Crystal & Case & Method & Remark & Result \\
\hline
4H-silicon carbide & substitutional P impurity at the C site neighboring a substitutional Sc impurity at the Si site, 4H polytype, charge +1, spin 1/2, on the quasi-cubic site of C and the quasi-cubic site of Si, about Cs symmetry, nucleus: C with 3 Si at 1.83 to 1.85 Å and 1 Sc at 2.07 Å, 3.68 Å from the atom with the most spin, mean of 2 alike & DD-PBE0 on HSE06 geometries & rough, as it's sensitive to the k-mesh & A_iso(¹³C) 1.75 MHz; axial component b of the carbon-13 hyperfine tensor (A∥ = a + 2b) 2.63 MHz \\
cubic diamond (carbon) & substitutional Mg neighboring substitutional Sn, charge +2, spin 1, about C3v symmetry, nucleus: C with 4 C at 1.51 to 1.56 Å, 1.51 Å from the atom with the most spin, mean of 6 alike & PBEsol on HSE06 geometries & probably depends on the cell's size & A_iso(¹³C) -2.41 MHz; axial component b of the carbon-13 hyperfine tensor (A∥ = a + 2b) 1.06 MHz; Voronoi atomic spin population ρ 0.014 electrons \\